Calculations on Cu diffusion along the Σ5 (310)[001] symmetric tilt grain boundary in fcc Al with PBEsol (remark: the same calculation in r2SCAN missed its lab check) yield a ΔE_seg (reference: most stable solute site in bulk Al, negative = segregation favored) of -0.49 eV.